Task: estimate the LDA result for BaP₂ in P6/mmm, #191.
Answer: electronic DOS in a window of about ±0.2 eV centered on the Fermi energy 0.455 states/eV per atom

Q: What does r2SCAN give for CoNiSi2 in Pmn21 (+3% biaxial strain in the (100) plane, other dimensions held)?
A: The electronic DOS in a window of about ±0.2 eV centered on the Fermi energy is 0.353 states/eV per atom.

Task: estimate the revPBE result for BeAl in P-6m2 (at 8 GPa).
Answer: electronic DOS in a window of about ±0.2 eV centered on the Fermi energy 0.365 states/eV per atom and average band velocity magnitude at E_F 12.13 10⁵ m/s

Q: What does PBEsol give for Sn₂VS₆ in P-3m1, #164?
A: The electronic DOS in a window of about ±0.2 eV centered on the Fermi energy is 0.291 states/eV per atom, the spin polarization around the Fermi energy is 83.80 % and the largest atomic spin magnetic moment is 1.462 Bohr magnetons.

Q: What does PBEsol give for Al₄CuAg in P4/mmm, #123?
A: The electronic DOS in a window of about ±0.2 eV centered on the Fermi energy is 0.291 states/eV per atom.

Q: What does r2SCAN give for SnNbS₂Se₂ in P3m1, #156?
A: The electronic DOS in a window of about ±0.2 eV centered on the Fermi energy is 0.544 states/eV per atom.

Q: What does r2SCAN give for MoNbN₂ in P-3m1, #164?
A: The electronic DOS in a window of about ±0.2 eV centered on the Fermi energy is 0.397 states/eV per atom and the average band velocity magnitude at E_F is 6.066 10⁵ m/s.

Task: estimate the WC result for Zn₃V in Pm-3m, #221 (-3% biaxial strain in the (001) plane).
Answer: electronic DOS in a window of about ±0.2 eV centered on the Fermi energy 0.447 states/eV per atom, average band velocity magnitude at E_F 3.786 10⁵ m/s, strain energy per atom 18.54 meV atom⁻¹ and avg. in-plane stress (+ = tension) -8.299 GPa

Task: estimate the r2SCAN result for MoVN2 in P4/mmm (remark: doubtful).
Answer: electronic DOS in a window of about ±0.2 eV centered on the Fermi energy 0.565 states/eV per atom, average band velocity magnitude at E_F 4.091 10⁵ m/s, spin polarization around the Fermi energy -3.29 % and largest atomic spin magnetic moment 1.490 Bohr magnetons

Task: estimate the PBE+D3(BJ) result for TiSe₂ in P-3m1, #164 (on the lattice of TiS2).
Answer: electronic DOS in a window of about ±0.2 eV centered on the Fermi energy 0.319 states/eV per atom and average band velocity magnitude at E_F 4.988 10⁵ m/s

Task: estimate the LDA result for Mo₂WNb₂ in R-3m, #166 (-3% biaxial strain in the (0001) plane).
Answer: electronic DOS in a window of about ±0.2 eV centered on the Fermi energy 0.531 states/eV per atom

Q: What does LDA give for Tl2CO in P3m1?
A: The electronic DOS in a window of about ±0.2 eV centered on the Fermi energy is 0.208 states/eV per atom and the average band velocity magnitude at E_F is 4.928 10⁵ m/s.

Task: estimate the LDA result for Mn2PBr in R3m (remark: doubtful).
Answer: electronic DOS in a window of about ±0.2 eV centered on the Fermi energy 0.655 states/eV per atom and spin polarization around the Fermi energy -2.88 %

Task: estimate the revTPSS result for CoIrRuTa in Pmmm, #47 (-1% biaxial strain in the (100) plane).
Answer: electronic DOS in a window of about ±0.2 eV centered on the Fermi energy 0.777 states/eV per atom and average band velocity magnitude at E_F 4.141 10⁵ m/s

Q: What does LDA give for GeInSbSe₄ in I-4m2, #119 (on the lattice of GeBiSbSe4) (remark: doubtful)?
A: The electronic DOS in a window of about ±0.2 eV centered on the Fermi energy is 0.246 states/eV per atom.

Q: What does rSCAN give for PdZnAl in F-43m?
A: The electronic DOS in a window of about ±0.2 eV centered on the Fermi energy is 0.389 states/eV per atom and the average band velocity magnitude at E_F is 10.76 10⁵ m/s.